1. pristine (0001) facet of α-phase Al$_{2}$O$_{3}$, F atom (in C2H6FSi; bonded to Si, and to Al of the surface) of reacted SiMe3F (split into C2H6FSi (on Al and O) and CH3 (on Al)), adsorption density 0.73 nm⁻²: PBEsol ΔSCF on r2SCAN+rVV10 geometries (remark: its lab check passed, but had no case like this; other products may be lower) core-level F 1s binding energy (from the vacuum level of the adsorbate-free surface, calibrated to one measured line) 692.68 eV
2. the gas-phase reaction CuCp(SMe2) → CuCp + Me2S: ωB97M(2)//PBE0-D3(BJ) (remark: this method missed its lab check) bond dissociation enthalpy at 298 K 181.9 kJ/mol
3. non-crystalline In–Ga–Zn oxide with [In]:[Ga]:[Zn] = 1:2:1, O atom (bonded to 2 Ga; 3.09 Å from the defect) at an O vacancy (charge 0; the missing O was bonded to 3 Ga; nearest metals Ga at 1.6 Å, Ga at 1.6 Å, Ga at 2.4 Å, Ga at 3.2 Å and Zn at 3.4 Å): DFT (r2SCAN) (remark: such values missed their lab check; a learned potential made the glass) quadrupole coupling C_Q of ¹⁷O -5.56 MHz, field-gradient asymmetry η 0.69
4. amorphous In-Zn oxide (In:Zn = 1:1), O atom (neighbours Zn at 1.90 Å (which has 4 O), In at 2.10 Å (5 O), In at 2.12 Å (6 O); 2.37 Å from the defect) at interstitial H (charge -1; as H on metal; nearest metals In at 1.8 Å, In at 2.0 Å, In at 2.9 Å, In at 2.9 Å and In at 3.0 Å): HSE06 ΔSCF on r2SCAN geometries (remark: not checked against measurements; a learned potential made the glass; usually not the lowest form at this charge; without the cell's charged background, about 0.2 eV higher per unit of positive charge) core-level O 1s binding-energy shift (relative to its element's mean in the defect-free film) -0.64 eV